First-principles data

1. CdMn$_{2}$O$_{3}$ [C2/m], spins alternating (010) planes: LDA (remark: doubtful: it includes the strain energy of another functional's geometry) total energy relative to the ferromagnetically initialized calculation -60.55 meV per Mn atom
2. MnO$_{7}$P$_{2}$ [P6$_{3}$/m], no spin: PBE+U (remark: doubtful: it includes the strain energy of another functional's geometry) total energy relative to the ferromagnetically initialized calculation 2964 meV per Mn atom
3. L12 MnPt$_{3}$ [Pm-3m], spins alternating (110) planes: PBEsol (remark: doubtful: it includes the strain energy of another functional's geometry) total energy relative to the ferromagnetically initialized calculation 35.13 meV per Mn atom
4. Mn3Sn [P63/mmc], no spin: PBE (remark: doubtful: it includes the strain energy of another functional's geometry) total energy relative to the ferromagnetically initialized calculation 269.2 meV per Mn atom
5. Mn$_{2}$OS [R-3m], spins alternating (10-11) planes: LDA (VWN) (remark: doubtful: it includes the strain energy of another functional's geometry) total energy relative to the ferromagnetically initialized calculation -36.89 meV per Mn atom
6. Cl$_{4}$MnNa$_{2}$ [Pbam], no spin: PBE total energy relative to the ferromagnetically initialized calculation 2464 meV per Mn atom
7. MnGa2S4 [I-4], spins alternating (001) planes: PBE (remark: doubtful: it includes the strain energy of another functional's geometry) total energy relative to the ferromagnetically initialized calculation -2.96 meV per Mn atom
8. CdMnSSe [P3m1], spins alternating (10-11) planes: vdW-DF-C09 (remark: doubtful: it includes the strain energy of another functional's geometry) total energy relative to the ferromagnetically initialized calculation -146.6 meV per Mn atom
9. CGe$_{2}$Mn$_{2}$Y [P4/mmm], spins alternating (110) planes: RPBE (remark: doubtful: it includes the strain energy of another functional's geometry) total energy relative to the ferromagnetically initialized calculation -24.38 meV per Mn atom
10. In$_{2}$Mn$_{2}$O$_{7}$ [Fd-3m], spins alternating (001) planes: SCAN (remark: doubtful: it includes the strain energy of another functional's geometry) total energy relative to the ferromagnetically initialized calculation 15.37 meV per Mn atom
11. F$_{4}$MnPd [Cmmm], no spin: PBEsol total energy relative to the ferromagnetically initialized calculation 1767 meV per Mn atom
12. CdMn$_{3}$Te$_{4}$ [P-3m1], no spin: vdW-DF-C09 (remark: doubtful: it includes the strain energy of another functional's geometry) total energy relative to the ferromagnetically initialized calculation 436.7 meV per Mn atom